Simulation summary

* NbSmNaKO₅ (space group P4/nmm, no. 129): r²SCAN magnetic moment 0.56 Bohr magnetons per atom
* ordered PtS₀.₂₅Se₁.₂₅Te₀.₅ (space group P3m1, no. 156): r2SCAN+rVV10 electronic DOS in a window of about ±0.4 eV centered on the Fermi energy 0.290 states/eV per atom
* Hf4Se5Te3 (space group Pm), neutral Te interstitial, 24-atom cell, from the pure elements: rVV10 formation energy 2.68 eV
* Au₅Pt₅Ba₂ (space group Pmmm, no. 47), substitutional Ag on the Au site (6-fold site), 1 in 10: MS-B86bl electronic DOS in a window of about ±0.4 eV centered on the Fermi energy 0.464 states/eV per atom
* ordered Cd₀.₇₅Zn₀.₂₅Se₀.₂₅Te₀.₇₅ (space group Pm, no. 6), neutral Zn vacancy defect, 32-atom cell, from the pure elements: LDA (remark: doubtful: it includes the strain energy of another functional's geometry) formation energy 2.36 eV
* Cu2MoCl6 (space group R3): r2SCAN+D3(BJ) lattice constant a 6.256 Å, lattice parameter c 17.37 Å, density 3.687 g/cm3, mean nearest-neighbor separation 2.230 Å, avg. interlayer spacing 5.789 Å
* PtLaMg (space group P4/nmm, no. 129), (100)-oriented surface, 10.5 Å film: HSE06 E_vac − EF 3.17 eV
* stannite CdCu₂SiTe₄, substitutional Mo on the Cu site, 1 in 8: EV93 (remark: doubtful) total magnetic moment per cell 0.952 μ_B
* CuBaSi (space group P6̄m2, no. 187), (112̄0)-oriented surface, 6.2 Å film: r²SCAN surface formation energy 0.78 J m⁻²
* ordered Cu₂CdSiTe₁.₅S₂.₅ (space group Pm, no. 6): PBEsol formation energy from the elements -0.33 eV atom⁻¹
* MnSbSe₂Br (space group Pnma, no. 62): HSE06 (remark: not the ground state) calculated E_gap 1.69 eV
* Ru₂Si, (010)-cut slab, about 8 Å thick, with Co for the outermost Ru: PBEsol magnetic moment 0.32 Bohr magnetons per atom
* Pd6AgBi (space group P4/mmm): PET-OMat-S (machine-learned potential) formation energy from the elements -0.16 eV atom⁻¹
* ordered Sr₀.₅Ca₁.₅Zn (space group P4mm, no. 99): PBEsol electronic DOS in a window of about ±0.4 eV centered on the Fermi energy 0.826 states/eV per atom
* ordered Cd₀.₇₅Zn₀.₂₅Te (space group Pm, no. 6): PBE0 calculated widest band gap in the vicinity of the Fermi level 2.206 eV, calculated energy gap between occupied and unoccupied states 2.206 eV
* NiPtIr₂La₆ (space group R3, no. 146), substitutional Cu on the Pt site, 1 in 4: r2SCAN+SOC (remark: doubtful: it includes the strain energy of another functional's geometry) substitutional energy 2.27 eV
* Te₂O₃F₂ (space group P1̄, no. 2), isolated sheet, 2 layers: r2SCAN+rVV10 ionisation energy 7.53 eV
* Al₆Pt₂FeMn₃ (space group I4mm, no. 107): PBEsol electronic DOS in a window of about ±0.4 eV centered on the Fermi energy 0.683 states/eV per atom, electron spin polarization in an energy window around EF -52.40 %, highest spin moment of any atom 1.680 μ_B, E_mix (ref. Fe₂PtAl₃ and Mn₂PtAl₃, both P4/mmm) 3.725 meV atom⁻¹
* SnFeCu₂S₄ (space group P4̄2m, no. 111), neutral Sn self-interstitial, 32-atom cell: PBEsol electronic DOS in a window of about ±0.4 eV centered on the Fermi energy 0.447 states/eV per atom, electron spin polarization in an energy window around EF -6.54 %, total magnetic moment per cell 1.711 μ_B, highest spin moment of any atom 3.110 μ_B
* beta-ZnP₂, substitutional Bi on the Zn site (site 1 of 2), 1 in 16: HSE06 substitutional energy 3.94 eV
* NiPdLaSb₂ (space group P4/nmm, no. 129), (100)-oriented surface, 4.6 Å film: HSE06 calculated E_gap 0.00 eV
* Zn₂Pt₉Hf (space group P4/mmm, no. 123), neutral B interstitial, 24-atom cell: r²SCAN maximum host-atom displacement 0.121 Å
* V₂Mg₃O₈ (space group Cmce, no. 64), substitutional S on the O site (site 1 of 3), 1 in 16: HSE06 calculated widest band gap in the vicinity of the Fermi level 3.514 eV, calculated energy gap between occupied and unoccupied states 3.514 eV; vs observed: undoped V2Mg3O8 (Cmce): optical gap = 3.85 eV (fundamental absorption boundary, optical absorption)
* Sc3CoIn2 (space group P4/mmm): r²SCAN formation energy from the elements -0.53 eV atom⁻¹
* InWBa₂O₆ (space group Fm3̄m, no. 225): BLYP electronic DOS in a window of about ±0.4 eV centered on the Fermi energy 0.592 states/eV per atom
* Rh₅Sc₂P₂ (space group P4/mmm, no. 123), neutral Rh self-interstitial, 36-atom cell, from the pure elements: LDA (remark: doubtful: it includes the strain energy of another functional's geometry) formation energy 1.78 eV
* Fe₃RuTi₄ (space group P4/mmm, no. 123), (110)-oriented surface, 8.4 Å film: PBEsol electronic DOS in a window of about ±0.2 eV centered on the Fermi energy 0.891 states/eV per atom
* PdNiF6 (space group R-3), (11-20) surface, 7.4 Å film: PBEsol ionisation energy 8.03 eV
* 6H-Ta₂Ba₄O₉ (space group P6₃/m, no. 176), substitutional Br on the O site (4-fold site), 1 in 18: r2SCAN+rVV10 total magnetic moment per cell 1 μ_B
* CoPdP (space group P4/nmm), (100) surface, 3.6 Å film: LDA calculated E_gap 0.00 eV
* AlCaAsO (space group P6₃mc, no. 186), (112̄0)-oriented surface, 5.8 Å film: r²SCAN electron affinity χ 2.73 eV
* ScKSe₂ (space group R3̄m, no. 166): r2SCAN+rVV10 calculated E_gap 1.70 eV